First-principles data

Task: estimate the r2SCAN+rVV10 result for the reaction O-H* + Mo(cht)(CO)3 → O-Mo(CO)3(cht·H)* (Mo(cht)(CO)3 = tricarbonyl(cycloheptatriene)molybdenum) on amorphous HfO$_2$ surface with an OH density of 6.7 nm⁻² (1.19 nm² cell) (remark: this method missed its lab check on barriers; a higher saddle may lie on the way; a lower path may exist; one patch of a glass that a learned potential made).
Answer: activation barrier from the adsorbed state 1.58 eV and apparent barrier (transition state vs. separated reactants) 0.36 eV